1. amorphous SiO2 film surface with an areal OH density of 4.1/nm², MoOF4 adsorbed, surface cell area 1.45 nm²: transition-state theory on optB88-vdW//r²SCAN+rVV10 (remark: not checked against measurements; one patch of a glass that a learned potential made; the slab has a lower form) kB T² d ln k_des/dT for molecular desorption at 250 °C 0.88 eV, log10 of the molecular desorption rate constant in s⁻¹ at 150 °C 6.8, log10 of the molecular desorption rate constant in s⁻¹ at 250 °C 8.9, log10 of the molecular desorption rate constant in s⁻¹ at 350 °C 10.2, log10 of the molecular desorption rate constant in s⁻¹ at 450 °C 11.2